DFT results

tetragonal Nb2Cu in No. 140, (100) slab, 12.5 Å thick | r²SCAN+SOC | surface energy per unit area: 2.4 J/m2
IrAl3 in P63/mmc, (0001) surface, 15.5 Å film | DFT (LDA) | surface energy per unit area: 1.6 J/m2
Zr4Ru in I4/m, (110) surface, 11.0 Å film | r²SCAN+SOC (remark: doubtful: it includes the strain energy of another functional's geometry) | surface energy per unit area: 1.6 J/m2
monoclinic scandium sesquitelluride (Sc2Te3) in No. 15, (010) slab, 6.1 Å thick | DFT-r2SCAN | surface energy per unit area: 0.4 J/m2
V2Ru in Cmcm, (001) surface, 10.5 Å film | DFT-PBEsol | surface energy per unit area: 3.0 J/m2
tetragonal PdAsO4 in No. 109, (110) slab, 6.9 Å thick | DFT (LDA) (remark: doubtful: it includes the strain energy of another functional's geometry) | surface energy per unit area: 0.8 J/m2
trigonal Ru2BiO6 in No. 162, (11-20) slab, 7.8 Å thick | DFT-HSE06 (remark: doubtful: it includes the strain energy of another functional's geometry) | surface energy per unit area: 0.8 J/m2
cubic BaSrPt in No. 216, (110) slab, 21.0 Å thick | DFT-PBEsol | surface energy per unit area: 0.5 J/m2
CsAsF4 in C2, (100) surface, 15.2 Å film | r²SCAN+SOC (remark: doubtful: it includes the strain energy of another functional's geometry) | surface energy per unit area: 0.1 J/m2
Mg3ZnAl3Ge2 in P-62m, (10-10) surface, 17.5 Å film | r²SCAN+rVV10 | surface energy per unit area: 0.9 J/m2
tetragonal Mg3Sc4Al in No. 123, (110) slab, 4.9 Å thick | DFT-PBEsol | surface energy per unit area: 1.2 J/m2
orthorhombic ZrRhGe in No. 62, (010) slab, 8.0 Å thick | DFT-PBEsol | surface energy per unit area: 2.3 J/m2
IrGaAl4 in I41/amd, (010) surface, 8.4 Å film | PET-OMAD-S (machine-learned potential) | surface energy per unit area: 1.3 J/m2
rhombohedral YPt2Pd3 in No. 166, (0001) slab, 14.0 Å thick | PET-OMAD-S (machine-learned potential) | surface energy per unit area: 1.4 J/m2
chalcopyrite ZnSiSb2, (110) slab, 10.7 Å thick | DFT-HSE06 (remark: doubtful: it includes the strain energy of another functional's geometry) | surface energy per unit area: 0.6 J/m2
YbFe4Ge2 in P42/mnm, (100) surface, 3.5 Å film | SevenNet-l3i5 (machine-learned potential) | surface energy per unit area: 1.4 J/m2
orthorhombic Ti2MoGe6 in No. 21, (001) slab, 6.7 Å thick | DFT-PBEsol | surface energy per unit area: 1.7 J/m2
orthorhombic calcium thiosilicate (Ca2SiS4) in No. 70, (001) slab, 11.2 Å thick | DFT-HSE06 | surface energy per unit area: 0.4 J/m2
SnNi2Se3 in P-3m1, (0001) surface, 15.2 Å film | DFT-PBEsol | surface energy per unit area: 0.3 J/m2
orthorhombic titanium monosilicide (TiSi) in No. 65, (100) slab, 16.2 Å thick | HSEsol (remark: doubtful: it includes the strain energy of another functional's geometry) | surface energy per unit area: 1.9 J/m2
tetragonal TiV in No. 129, (001) slab, 12.9 Å thick | HISS (remark: doubtful: it includes the strain energy of another functional's geometry) | surface energy per unit area: 1.6 J/m2
orthorhombic Sr2Sn in No. 62, (001) slab, 5.0 Å thick | SOGGA (remark: doubtful: it includes the strain energy of another functional's geometry) | surface energy per unit area: 0.5 J/m2
orthorhombic CaLa5Au6 in No. 71, (100) slab, 7.9 Å thick | DFT-HSE06 (remark: doubtful: it includes the strain energy of another functional's geometry) | surface energy per unit area: 0.8 J/m2
tetragonal Hf2MnRh in No. 123, (110) slab, 11.2 Å thick | optB88-vdW (remark: doubtful: it includes the strain energy of another functional's geometry) | surface energy per unit area: 2.4 J/m2
CdHg4Te5 in Imm2, (100) surface, 6.9 Å film | DFT-r2SCAN (remark: doubtful: the cells may differ in a second way, such as a distortion that only some of them made, so their differences needn't come from the stated change) | surface energy per unit area: 0.2 J/m2
Sr4CaTe5 in I4/mmm, (110) surface, 9.8 Å film | DFT-r2SCAN | surface energy per unit area: 0.3 J/m2
Cr in Im-3m, (311) surface, 6.4 Å film | DFT-PBEsol | surface energy per unit area: 4.0 J/m2 [measured: Cr (Im-3m): mean surface energy 2.3 J/m² (solid at melting point)]
CaYZn4 in Immm, (100) surface, 6.6 Å film | DFT-PBEsol | surface energy per unit area: 1.2 J/m2
monoclinic SrPt2InSb in No. 11, (010) slab, 6.8 Å thick | DFT-HSE06 (remark: doubtful: it includes the strain energy of another functional's geometry) | surface energy per unit area: 0.9 J/m2
YbAu2Si2 in I4/mmm, (100) surface, 10.6 Å film | HSE03 (remark: doubtful: it includes the strain energy of another functional's geometry) | surface energy per unit area: 1.0 J/m2
rhombohedral MgSc2Se in No. 166, (11-20) slab, 3.6 Å thick | DFT-HSE06 (remark: doubtful: it includes the strain energy of another functional's geometry) | surface energy per unit area: 1.0 J/m2
HfPt8 in I4/mmm, (100) surface, 4.2 Å film | DFT-r2SCAN | surface energy per unit area: 2.3 J/m2